Crystal  Symmetry  System  Method  Remark  Result
2H-tungsten disulfide  No. 194  Fe dopant on a W site  HSE06  -  d_min(Fe–S), q = 0 2.41 Å; displacement of Fe from the lattice site in charge state 0 0.02 Å; d_min(Fe–S), q = -1 2.41 Å; displacement of Fe from the lattice site in charge state -1 0.06 Å; d_min(Fe–S), q = -2 2.39 Å; displacement of Fe from the lattice site in charge state -2 0.04 Å
underdense amorphous InGaZnO4 of density 5.53 g/cm³  -  In atom (neighbours O at 2.14, 2.16, 2.18, 2.22 and 2.31 Å; nearest metal Ga at 3.11 Å; 2.08 Å from the defect) at an O vacancy (charge +1; the missing O was bonded to 2 In and 1 Zn; nearest metals In at 2.1 Å, In at 2.1 Å, Zn at 2.7 Å, Zn at 3.6 Å and Zn at 3.7 Å)  LAK on r2SCAN geometries  a learned potential made the glass; it may ionize in a larger cell; this form is never the stable one in HSE06  s-orbital spin population in the atom's PAW sphere 0.053 electrons; p-orbital spin population in the atom's PAW sphere 0.036 electrons; d-projected spin population within the atomic PAW sphere 0.005 electrons
polar dissociation of gaseous SiCl3(OSiH3) under electron impact (negative ion: SiCl3⁻, positive ion: rearranged SiH3O⁺)  -  -  PBE0-D3(BJ)//ωB97X-D3(BJ)  not checked against measurements  thermochemical threshold E_th(0 K) 8.99 eV
clean (010)-oriented NiSi surface (Pnma convention, b shorter than a and c)  -  F atom (bonded to C; one of 6 alike) of intact adsorbed hexafluoroacetylacetone (enol), adsorbed at an areal density of 0.89/nm²  PBEsol ΔSCF on r2SCAN+rVV10 geometries  not checked against measurements; the thin slab distorts; the surface is metastable, as it has a lower form  core-level F 1s binding-energy shift (relative to F bonded to C in gaseous Hhfac, 1.35 Å from its heavy neighbour, after adding the adsorbate-free surface's work function) -1.90 eV
amorphous In-Zn mixed oxide with a molar In-to-Zn ratio of 1:1  -  O atom (bonded to 3 In and 1 Zn; 3.32 Å from the defect) at an O vacancy (charge +2; the missing O was bonded to 3 In and 2 Zn; nearest metals In at 2.0 Å, In at 2.4 Å, Zn at 2.5 Å, Zn at 2.7 Å and In at 2.7 Å)  HSE06 on r2SCAN geometries  such values missed their lab check; a learned potential made the glass; the sign means little, as η is near 1  electric quadrupole coupling constant C_Q of the O-17 nucleus -3.81 MHz
the aqueous equilibrium [TaO(OH)3(H2O)2] + C4H7NO4 ⇌ [Ta(C4H5NO4)(OH)3] + 3 H2O  -  ligand, in any protonation state: iminodiacetate  ωB97M-V/C-PCM//B3LYP-D4 with no outer waters  not checked against measurements, and ωB97M-V/SMD's mean absolute error on binding constants is 8.1 log units  common logarithm of the reaction equilibrium constant at 25 °C 17.9
lanthanum-doped Al0.67Sc0.33N, hexagonal BN-like polymorph with planarity enforced, 8.33% cation-site doping  -  pinned to the wurtzite polymorph's (0001) surface mesh, biaxial in-plane strain of 0%, cation disorder from a single Al28Sc16La4N48 SQS  r2SCAN+rVV10  -  unit-cell volume per cation site 22.53 Å³; c/a 1.410; mean in-plane stress (tensile positive) -22.2 GPa
a-SiO2 (4.1 OH/nm²)  -  reaction O-H* + MoO2Cl2 → O-MoO2Cl* + HCl at a full inhibitor layer of butyltrihydroxysilane (bound by Si(nBu)(OH)3 + H* → SiC4H11O2* + H2O; 2.8 per nm²), 1.45 nm² periodic slab model  optB88-vdW//r2SCAN+rVV10  not checked against measurements; one patch of a glass that a learned potential made; the separated products may be too high; the slab has a lower form  reaction energy including product desorption, relative to the separated reactants 0.23 eV
Si0.25Ge0.75(001)-(2×1):H, with the reaction site excluded from the H coverage  -  reaction SiH2Cl2(g) → SiH2Cl* + Cl* (dissociative adsorption) at the two atoms of one dimer (bare Si and bare Si), 2.51 nm² simulation cell  rev-vdW-DF2//r2SCAN+rVV10  r2SCAN+rVV10 missed its lab check on barriers; one random arrangement of the alloy  E_a (relative to the adsorbed state) 0.15 eV; E_TS relative to separated reactants -0.25 eV; reverse barrier 1.88 eV; E_a,overall (largest energy increase from any state to a later one) 0.15 eV
tetragonal (P42/nmc) Hf0.5Zr0.5O2 with Sr on 6.25% of the cation sites and compensating vacancies on 3.12% of the O sites  -  stress-free, one quasi-random Hf15Zr15Sr2O62 cell  r2SCAN  the same calculation in r2SCAN+rVV10 missed its lab check; the tetragonal cell is distorted, and is tetragonal only on average  energy relative to the polar o-phase (Pca2_1) -18.7 meV per formula unit
clean Si(001)-2×1  -  reaction C2H4(g) → C2H4* (addition to dangling bonds; one C atom bonds to each site) at the two atoms of one dimer (bare Si and bare Si), 2.36 nm² cell  HSE06-D3(BJ)//r2SCAN+rVV10  r2SCAN+rVV10 missed its lab check on barriers  E_a (relative to the adsorbed state) 0.10 eV; E_TS relative to separated reactants -0.77 eV; reverse barrier 1.60 eV
gaseous tris(dimethylamido)gallium (Ga(NMe2)3)  -  Ga atom (bonded to 3 N), single molecule in vacuum  r2SCAN on r2SCAN+rVV10 geometries  -  ground-state q_Bader(Ga) 1.59 e; net Bader charge of the core-ionized gallium atom, core-hole charge included 1.86 e
second transition state in the aqueous cleavage of the Zn-O bond of Zn(OH)(H2O)2-OIn(OH)2(H2O) (a cluster model of an oxide of In, Ga, Zn or Sn, such as IGZO or ITO) by HF with H3O⁺  -  3 further explicit waters, etchant at 1 mol/L, its parts already together, a path on which the metal first binds the new group; at this point: Zn-O breaks  ωB97M-V/SMD//B3LYP-D4  -  partial charge on the central Zn from IAO population analysis 1.58 e; IAO charge on the leaving O -0.92 e
free-standing (001) slab of polar orthorhombic (Pca21) HfO2 with 7 cation layers  -  bare slab, polar direction along c, face labels follow the polarization of the bulk-truncated structure  r2SCAN+rVV10  this method missed its lab check; the film left that phase as it relaxed, and what it became depends on the search  deviation of the cation interplanar spacing d_1,2 from its bulk value (planes indexed from the surface with positive polarization charge) 4.7 %; deviation of the cation interplanar spacing d_2,3 from its bulk value (planes indexed from the surface with positive polarization charge) 4.2 %; deviation of the cation interplanar spacing d_3,4 from its bulk value (planes indexed from the surface with positive polarization charge) 4.1 %; deviation of the cation interplanar spacing d_4,5 from its bulk value (planes indexed from the surface with positive polarization charge) 4.5 %; deviation of the cation interplanar spacing d_5,6 from its bulk value (planes indexed from the surface with positive polarization charge) 4.2 %; deviation of the cation interplanar spacing d_6,7 from its bulk value (planes indexed from the surface with positive polarization charge) 8.4 %
gas-phase reaction Al(N(CH3)2)Br2 → Al(N(CH3)2)Br + Br  -  -  rev-vdW-DF2//PBE0-D3(BJ)  not checked against measurements  reaction enthalpy at 298 K 402.3 kJ/mol
the reaction CHOH* → HCO* + H* on Rh(111)  -  -  rev-vdW-DF2  -  stretched O-H bond length in the TS geometry (bond breaking) 1.45 Å; ν‡ (magnitude of the imaginary frequency, fixed slab) 815 1/cm; Q_ads^TS (Bader, net) 0.01 e; ΔZPE‡ (forward) -0.18 eV